First-principles data

La4As3 (space group I-43d)
functional: r²SCAN+rVV10
absolute value of eQV_zz/h at the arsenic nucleus: 36.5 MHz
maximum arsenic nuclear quadrupole resonance (NQR) frequency: 18.3 MHz

Co2CuGa3 (space group P4/mmm)
functional: r²SCAN
absolute value of eQV_zz/h at the copper nucleus: 5.30 MHz
maximum copper nuclear quadrupole resonance (NQR) frequency: 2.65 MHz

C14H9ClF2O2S (space group P-1)
functional: r²SCAN+rVV10
absolute value of eQV_zz/h at the chlorine nucleus: 69.1 MHz
maximum chlorine nuclear quadrupole resonance (NQR) frequency: 34.6 MHz

Ca2AlMoO6 (space group P2_1/c)
functional: r²SCAN+U
absolute value of eQV_zz/h at the aluminum nucleus: 5.43 MHz
maximum aluminum nuclear quadrupole resonance (NQR) frequency: 1.61 MHz
electric field gradient Vzz at Mo: 8.09 ×10²¹ V/m²
EFG asymmetry parameter η at the Mo site: 0.20
absolute value of eQV_zz/h at the molybdenum nucleus: 4.31 MHz
maximum molybdenum nuclear quadrupole resonance (NQR) frequency: 1.28 MHz

SrLaCu4 (space group Pmmm)
functional: r²SCAN
absolute value of eQV_zz/h at the lanthanum nucleus: 22.4 MHz
maximum lanthanum nuclear quadrupole resonance (NQR) frequency: 4.81 MHz

MgTi2In2 (space group P4/mbm)
functional: r²SCAN
absolute value of eQV_zz/h at the titanium nucleus: 28.3 MHz
maximum titanium nuclear quadrupole resonance (NQR) frequency: 5.91 MHz
electric field gradient Vzz at In: 3.92 ×10²¹ V/m²
EFG asymmetry parameter η at the In site: 0.05
absolute value of eQV_zz/h at the indium nucleus: 73.2 MHz
maximum indium nuclear quadrupole resonance (NQR) frequency: 12.2 MHz

Y2NICl2 (space group C2/m)
functional: r²SCAN+rVV10
absolute value of eQV_zz/h at the iodine nucleus: 299 MHz
maximum iodine nuclear quadrupole resonance (NQR) frequency: 88.0 MHz

InO(OH) (space group Pmn21)
functional: r²SCAN
absolute value of eQV_zz/h at the hydrogen nucleus: 0.145 MHz
maximum hydrogen nuclear quadrupole resonance (NQR) frequency: 0.111 MHz